* Zr5CuSn3(0001) surface (space group P6_3/mcm), top layer a half-occupied layer of Zr2Cu, then Zr3Sn3: DFT (r2SCAN) work function 3.44 eV
* CaY2O4 (space group Cmcm), oxygen vacancy defect (v_O), site 4c at 0 0.47 0.25: r2SCAN with HSE06 band edges (remark: further charges may be stable) transition level above valence band (+2/+1) 3.01 eV, transition level below conduction band (+2/+1) 1.71 eV, transition level above valence band (+1/0) 4.41 eV, transition level below conduction band (+1/0) 0.31 eV
* Rb2Li2SiO4 (space group P-1), rubidium vacancy defect (v_Rb), site 2i at 0.03 0.15 0.27: DD-RSH-CAM (remark: further charges may be stable) transition level above valence band (0/-1) 2.30 eV, transition level below conduction band (0/-1) 5.93 eV
* pyrite-type MgSe2, substitutional arsenic on the selenium site (As_Se), in the growth that favours it most: r2SCAN with HSE06 band edges formation energy with Fermi level at valence band top (charge -1) 3.01 eV
* CeRu2B2(111) surface (space group Fddd), top layer Ce, then B: DFT (r2SCAN) moment within spheres of topmost atoms (Ce) 0.97 μB
* wurtzite AlN (space group P63mc), C on N's site next to C on N's site: DFT (r2SCAN) (remark: C_N–C_N(+4) may not be converged; C_N–C_N(+3) may not be converged) transition level above valence band (+4/+3) 0.27 eV
* Cu2In2Se3S (space group C2), Mg on Cu's site: hybrid DFT (HSE06) (remark: further charges may be stable) transition level above valence band (+1/0) 0.88 eV, transition level below conduction band (+1/0) 0.00 eV
* lithium hafnate (space group C2/c), substitutional niobium on the hafnium site (Nb_Hf): hybrid DFT (HSE06) transition level above valence band (+1/0) 4.11 eV, transition level below conduction band (+1/0) 1.91 eV, transition level above valence band (0/-1) 4.72 eV, transition level below conduction band (0/-1) 1.30 eV, transition level above valence band (-1/-2) 5.36 eV, transition level below conduction band (-1/-2) 0.65 eV
* yttrium scandate (space group Pnma), oxygen vacancy defect (v_O), site 8d at 0.19 0.57 0.69: hybrid DFT (HSE06) (remark: further charges may be stable) transition level above valence band (+2/+1) 3.33 eV, transition level below conduction band (+2/+1) 3.00 eV, transition level above valence band (+1/0) 4.08 eV, transition level below conduction band (+1/0) 2.25 eV, transition level above valence band (0/-1) 5.49 eV, transition level below conduction band (0/-1) 0.84 eV
* CaYCuTeSe2 (space group Cmcm), substitutional magnesium on the copper site (Mg_Cu), in the growth that favours it most: r2SCAN+rVV10 with HSE06 band edges formation energy with Fermi level in mid gap 1.14 eV
* cation-ordered wurtzite Zn3WN4: DFT (r2SCAN) energy of formation -0.42 eV/atom
* La3Nb0.7Sb0.3O7 (space group Cmcm), configurationally random alloy: DFT (r2SCAN) (remark: The cell didn't keep the structure that is given, since the atoms of one kind of site moved 0.17 Å together, so its values are those of a distorted form) mixing energy -0.6 meV/atom, interaction parameter -0.034 eV per shared site, density 6.32 g/cm³, volume above Vegard's law 0.4 %